Computed values

## CaBeNbN3 (space group P21/m)
r2SCAN results
electron effective mass: 0.81 m_e

## GaAgRb2F6 (space group Fm-3m)
r2SCAN results
electron effective mass: 0.48 m_e

## KCuZrS3 (space group Cmcm)
r2SCAN results
electron effective mass: 0.90 m_e

## SnCa2Se4 (space group Pbam)
r2SCAN+rVV10 results
electron effective mass: 0.29 m_e

## BeLiPO4 (space group I-4)
r2SCAN results
electron effective mass: 0.59 m_e

## Al5Y3S12 (space group Ia-3d)
r2SCAN results
electron effective mass: 0.68 m_e

## MgMn2O4 (space group Cm)
r2SCAN+U results
electron effective mass: 1.90 m_e

## HfSm2S5 (space group Pnma)
r2SCAN results
electron effective mass: 0.65 m_e

## C4H12N6 (space group P2_1/c)
r2SCAN+rVV10 results
electron effective mass: 1.70 m_e

## TiH2I3 (space group P6_3/mmc)
r2SCAN+U+rVV10 results
electron effective mass: 5.00 m_e

## Tl2NaKCl8 (space group I-4)
r2SCAN+rVV10 results
electron effective mass: 0.61 m_e

## Rb5I4Br (space group Immm)
r2SCAN+rVV10 results
electron effective mass: 0.36 m_e

## C7H5Cl5OTi (space group P-1)
r2SCAN+rVV10 results
electron effective mass: 9.60 m_e

## Rb2Tb2PuS6 (space group C2/m)
r2SCAN+rVV10 results
electron effective mass: 44.00 m_e

## KZn(HPO4)(H2PO4)·H2O (space group P-1)
r2SCAN results
electron effective mass: 0.54 m_e

## Ga2Rb2Sb2Se (space group C2/m)
r2SCAN+rVV10 results
electron effective mass: 0.26 m_e

## CoLa2RbO5 (space group P4/mbm)
r2SCAN+U results
electron effective mass: 26.00 m_e

## GaAgO2 (space group R3m)
r2SCAN results
electron effective mass: 0.25 m_e

## PbAg2BaF8 (space group I-4)
r2SCAN results
electron effective mass: 0.60 m_e

## Na3Cr3SiSe8 (space group R-3m)
r2SCAN results
electron effective mass: 0.57 m_e

## (Cl3)(AsF6) (space group P21/c)
r2SCAN+rVV10 results
electron effective mass: 29.00 m_e

## HfPu2Tl2Se6 (space group C2/m)
r2SCAN+rVV10 results
electron effective mass: 7.10 m_e

## InBi2Se4Cl (space group C2/m)
r2SCAN+rVV10 results
electron effective mass: 0.24 m_e

## SrAgBeF5 (space group Cmcm)
r2SCAN results
electron effective mass: 0.69 m_e